First-principles data

HSE06 hybrid DFT run on HfO2 on Si(001) with an interfacial SiO2 layer, O atom (bonded to 2 Si at 1.60 to 1.68 Å with an angle of 146°; 2.5 Å from the defect's centre; at the Si/SiO2 interface at the channel's upper face) at interstitial H (charge +1; 0.9 Å into the Si from the Si/SiO2 interface at the channel's upper face) in a stack (remark: one small model of the interface) finished: intrinsic-atomic-orbital (IAO) charge of O (ground state) = -0.88 e
HSE06 hybrid DFT run on SiO2 on (1-100) 4H-SiC, O atom (bonded to 1 C at 1.47 Å and 1 Si at 1.65 Å with an angle of 128°; 5.0 Å from the defect's centre; 1.2 Å into the amorphous SiO2 from the interface) at an O vacancy (charge 0; 0.3 Å into the amorphous SiO2 from the interface) in a stack (remark: one small model of the interface) finished: intrinsic-atomic-orbital (IAO) charge of O (ground state) = -0.66 e
HSE06 hybrid DFT run on amorphous HfO2 on amorphous In3GaZn2O8, O atom (bonded to 1 H at 1.00 Å, 2 Hf at 2.12 to 2.56 Å and 1 Zn at 2.17 Å; bonded to the added H; 1.0 Å into the amorphous HfO2 from the interface) at Al on In's site with added H (charge +1; 0.6 Å into the amorphous In3GaZn2O8 from the interface) in a stack (remark: one small model of the interface) finished: intrinsic-atomic-orbital (IAO) charge of O (ground state) = -0.89 e
HSE06 hybrid DFT run on HfO2/SiO2 gate stack on Si0.75Ge0.25(001) biaxially strained to Si, added O atom (bonded to 1 H at 0.96 Å and 1 Si at 1.63 Å with an angle of 117°; 0.9 Å into the amorphous SiO2 from the Si0.75Ge0.25/SiO2 interface at the channel's lower face) at a Si dangling bond (backed by two Ge and one O) with added OH (charge 0; 0.4 Å into the amorphous SiO2 from the Si0.75Ge0.25/SiO2 interface at the channel's lower face) in a stack (remark: one small model of the interface; the alloy is an ordered stand-in) finished: intrinsic-atomic-orbital (IAO) charge of O (ground state) = -0.83 e
HSE06 hybrid DFT run on amorphous HfO2 on amorphous InGaZn4O7, O atom (bonded to 1 Ga at 1.84 Å and 3 Zn at 2.01 to 2.13 Å; 3.0 Å from the defect's centre; 4.0 Å into the amorphous InGaZn4O7 from the interface) at an O vacancy with added 2 F (charge 0; 1.3 Å into the amorphous InGaZn4O7 from the interface) in a stack (remark: one small model of the interface) finished: intrinsic-atomic-orbital (IAO) charge of O (ground state) = -1.15 e
HSE06 on HSE06+D3(BJ) geometries run on amorphous HfO2 on monolayer WS2, O atom (bonded to 4 Hf at 2.06 to 2.44 Å; 4.2 Å from the defect's centre; 4.1 Å into the amorphous HfO2 from the other interface) at an O vacancy (charge +2; 6.2 Å into the amorphous HfO2 from the interface) in a stack (remark: one small model of the interface; includes a wider rearrangement of the stack) finished: intrinsic-atomic-orbital (IAO) charge of O (ground state) = -0.75 e